Calculated properties

ordered Sn0.4Si0.1Ge0.5 (space group Imm2, no. 44), -2% biaxial strain parallel to (010) / r²SCAN / lowest optical phonon at the zone centre (negative if imaginary): 37.50 cm⁻¹